First-principles data

PBEsol gives ZrHfCTe(11-20) surface (P-3m1) (t_film = 5.2 Å) a density of states within about 0.2 eV of the Fermi level of 0.615 states/eV per atom.
r²SCAN gives Hf substituting for Mg in antifluorite Mg2Ge (Fm-3m) (1 in 16) a lattice constant a of 6.369 Å, a mean distance from the doped site to its 4 nearest neighbours of 2.729 Å and a change in volume per atom of 0.164 %.
LDA gives InSbS4 (P2/m) (remark: doubtful: the gap is so narrow that the bands may be inverted) a hole mass (harmonic mean over directions) of 0.744 m_e.
BEEF-vdW predicts that a (010) slab of iron(II) fluoride (FeF2) (Pbcn) (t_film = 11.5 Å) (remark: not the ground state) has an ionization potential of 5.3 eV.